- silicon (Si), point defect Scᵢ, charge +2, spin 1/2, about C3v symmetry, nucleus: Si with 4 Si at 2.35 Å, 5.97 Å from the atom with the most spin, mean of 3 alike: hybrid DFT (HSE06) (remark: the isotropic part lacks core polarization) isotropic hyperfine interaction with the ²⁹Si nucleus -12.6 MHz, ²⁹Si dipolar hyperfine coupling T (A∥ = a_iso + 2T) -0.56 MHz